- polar orthorhombic (Pca21) HfO<sub>2</sub> with Er on 6.25% of the cation sites and compensating vacancies on 1.56% of the O sites, (111) film at -2% biaxial strain, one quasi-random Hf30Er2O63 cell, single domain, axis 1 the long one and 3 along the polarization as counted from fluorite: r2SCAN+rVV10 (remark: not checked against measurements) clamped-film piezoelectric coefficient d<sub>33</sub>,f along the film normal -2.81 pm/V
- a-In–Ga–Zn–O with cation ratio In:Ga:Zn = 1:3:6, O atom (neighbours Ga at 1.85 Å (which has 3 O), Ga at 1.86 Å (4 O), Zn at 2.08 Å (4 O); 2.98 Å from the defect) at an O vacancy (charge +1; the missing O was bonded to 2 Ga and 2 Zn; nearest metals Ga at 1.9 Å, Zn at 2.4 Å, Zn at 2.4 Å, Ga at 2.7 Å and Ga at 3.5 Å): LAK on r2SCAN geometries (remark: not checked against measurements; a learned potential made the glass; this form is never the stable one in HSE06) ¹⁷O a<sub>iso</sub> -57.2 MHz, ¹⁷O hyperfine tensor eigenvalue closest to zero -44.9 MHz, ¹⁷O hyperfine principal value (intermediate in magnitude) -45.3 MHz, ¹⁷O hyperfine principal value (largest in magnitude) -81.3 MHz
- the gas-phase reaction Al(CH3CH(CH2)CH3)F2 → AlF2 + CH3CH(CH2)CH3: a collision-limit estimate on ωB97M-V//PBE0-D3(BJ) with Lindemann falloff (remark: not checked against measurements) log10 of the upper-bound rate coefficient in s⁻¹ (300 °C, 100 Pa N<sub>2</sub> buffer gas) -12.2
- reaction Mo((CH3)3CNH)(NH)* → Mo((CH3)3CNH2)N* on Mo/N-terminated β-Mo2N(001): r2SCAN+rVV10//rev-vdW-DF2 (remark: the same calculation in rev-vdW-DF2 missed its lab check) E<sub>a</sub> from the adsorbed reactant 2.51 eV
- aqueous-phase peracetic acid oxidation of the Si-Ge bond in a Si(OH)<sub>3</sub>-GeH<sub>3</sub> cluster representing SiGe, 3 further explicit waters, etchant at 1 mol/L, an alternative to the lowest path found, one-step oxidation: ωB97M-V/SMD//B3LYP-D4 (remark: this method missed its lab check; ωB97M-V's barriers for Ge and SiGe are far above those from measured etch rates) Gibbs free energy of activation ΔG‡ at 25 °C for the greatest climb from the reactants or any previously reached minimum 92.3 kJ mol⁻¹
- sinoite (disilicon dinitride oxide), pair made of interstitial hydrogen and aluminum substituting for silicon (H<sub>i</sub>–Al<sub>Si</sub>), charge +1, spin 1/2, about C1 symmetry, nucleus: Al with 1 O at 1.68 Å and 3 N at 1.78 to 1.93 Å, part of the defect, 1.88 Å from the atom with the most spin: HSE06 (remark: the isotropic part lacks core polarization) aluminum-27 A-tensor principal value closest to zero -22.0 MHz, principal ²⁷Al hyperfine coupling of second-largest magnitude -23.4 MHz, principal ²⁷Al hyperfine coupling of largest magnitude -23.9 MHz
- C occupying an interstitial site at the (011) twin boundary of C54-structured TiSi<sub>2</sub>, 3.53 solute atoms per nm², with a the shortest axis and c the longest: r2SCAN + Landauer transport (remark: this method missed its lab check on pure metals' clean boundaries) increase in resistance-area product over the clean boundary 1.23 fΩ m², specific resistance 2.05 fΩ m², 1 − T̄ (T̄ = mean electron transmission probability) 55.6 %, Landauer conductance per unit area 0.2715 ×10¹⁵ S/m²
- 4H-silicon carbide, pair made of a silicon-site vacancy and nitrogen substituting for carbon (VSi–NC), 4H polytype, charge 0, spin 3/2, on the hexagonal site of C and the quasi-cubic site of Si, about Cs symmetry, nucleus: Si with 4 C at 1.84 to 1.89 Å, 1.84 Å from the atom with the most spin, mean of 3 alike: DD-PBE0 on HSE06 geometries (remark: a state with opposed spins is lower; not HSE06's ground state; the isotropic part lacks core polarization) isotropic part of the ²⁹Si hyperfine tensor 10.0 MHz, silicon-29 dipolar hyperfine coupling constant (A∥ − A<sub>iso</sub>)/2 0.11 MHz
- rutile-type TiO<sub>2</sub> with 1 substitutional Mg on the Ti sublattice and 1 vacancy on the O sublattice per 8-formula-unit cell, lowest arrangement found, (110) film clamped to the lattice of SnO2, space group P1, the ideal rutile cell's axes a ≤ b: r2SCAN+rVV10 (remark: this method missed its lab check; for one orientation of the dopants; the cell is polar, so this may be a frozen ferroelectric's response; r2SCAN+rVV10 missed a lab check of how strain shifts anatase's soft mode; undoped rutile TiO2 comes out much too soft) soft-mode frequency along the a axis 186 cm⁻¹, soft-mode frequency (E ∥ b) 186 cm⁻¹, soft-mode frequency (E ∥ c) 291 cm⁻¹, ratio of the soft-mode dielectric strength to the ionic permittivity along a 0.15, fraction of the b-axis ionic permittivity due to the soft mode 0.12, soft-mode fraction of the ionic dielectric constant along c 0.19
- H<sub>2</sub>O<sub>2</sub>-mediated oxidation of the Si–Si bond of Si(GeH<sub>3</sub>)(SiH<sub>3</sub>)(OH)-SiH<sub>3</sub> (a molecular model of SiGe) in water, 3 further explicit waters, etchant at 1 mol/L, multistep oxidation: ωB97M-V/SMD//B3LYP-D4 (remark: this method missed its lab check) E<sub>el</sub>(reactant complex) − E<sub>el</sub>(separated reactants) -37.0 kJ mol⁻¹, electronic energy of the first transition state (Si–O bond formation with hydrogen transfer) with respect to the isolated reactants 22.4 kJ mol⁻¹, electronic energy of the intermediate (IM, adduct) relative to the separated-reactant asymptote 19.6 kJ mol⁻¹, electronic energy of the second transition state relative to the separated reactants (Si-O forms, Si-Si breaks, O-O breaks and 2 H transfers) 45.0 kJ/mol, electronic energy of the post-reactive complex measured from the reactants at infinite separation -560.1 kJ mol⁻¹
- P-4m2 Si<sub>3</sub>Ge with 7.5×10²⁰ Bi atoms/cm³ occupying 2.08% of the Si positions, ordered alloy, periodic array of neutral dopants, site beside 2 Si and 2 Ge, at the undoped r2SCAN lattice, site symmetry mm2, no spin-orbit coupling: r²SCAN (remark: not checked against measurements; another form is close in energy, and other methods may prefer it) energy of the conduction valley at 0.33 of the way from Γ to Z relative to the band edge (undoped host) 0.189 eV, change on doping in the energy of the conduction valley at 0.33 of the way from Γ to Z relative to the band edge -0.049 eV
- acid hydrolysis reaction [B(OH)F<sub>2</sub>–F]⁻(aq) + H<sub>3</sub>O⁺(aq) (B–F cleavage), 3 further explicit waters, etchant at 1 mol/L, dissociative path: DLPNO-CCSD(T)/CBS//B3LYP-D4 plus ωB97M-V/SMD solvation (remark: this method missed its lab check; no saddle was found, so a constrained structure stands in for it) free energy of the second transition state (formation of the B–O bond) relative to the isolated reactants at 25 °C 71.5 kJ mol⁻¹
- tetragonal PTO, yttrium substituting for lead (YPb): r²SCAN closest yttrium–oxygen distance, charge state 0 2.32 Å, Y off-site displacement, q = 0 0.21 Å
- the gas-phase reaction Ru(C2H5)Cp(CO) + B(OH)(OSiH3)2 → RuH(OB(OSiH3)2)(C2H5)Cp(CO), second reactant: a molecular model of boron's hydroxyl; surface modeled: silica: ωB97X-D3(BJ) (remark: a species has a lower, rearranged form) distance in the product between the formerly bonded H and O atoms 3.27 Å, product Mayer bond order for the broken hydrogen–oxygen bond 0.00, newly formed Ru–H bond distance in the product 1.56 Å, Mayer bond order (MBO) of the newly formed Ru–H bond in the product 0.75, newly formed Ru–O bond distance in the product 2.05 Å, Mayer bond order (MBO) of the newly formed Ru–O bond in the product 0.50
- t-phase HfO<sub>2</sub> (P42/nmc) with 6.25% In (cation-site basis) and 1.56% compensating O vacancies (O-site basis), clamped to the polar phase's (001) plane at 0% biaxial strain, in its own lowest orientation, one quasi-random Hf30In2O63 cell: LDA (remark: not checked against measurements; the tetragonal cell is distorted, and is tetragonal only on average) smallest of the three pseudocubic lattice parameters 4.987 Å, length of the middle pseudocubic axis 5.031 Å, largest pseudocubic lattice parameter 5.184 Å
- amorphous InGaZnO<sub>4</sub> (a-InGaZnO<sub>4</sub>), O atom (bonded to 3 In and 1 Ga; 3.47 Å from the defect) at an O vacancy holding two H (charge +2; as one H on metal and a hydroxyl; the missing O was bonded to 2 In, 1 Ga and 1 Zn; nearest metals In at 2.0 Å, Zn at 2.1 Å, Ga at 2.3 Å, In at 2.8 Å and Zn at 3.2 Å): HSE06 on r2SCAN geometries (remark: such values missed their lab check; a learned potential made the glass; the sign means little, as η is near 1) oxygen-17 quadrupolar coupling C_Q -1.58 MHz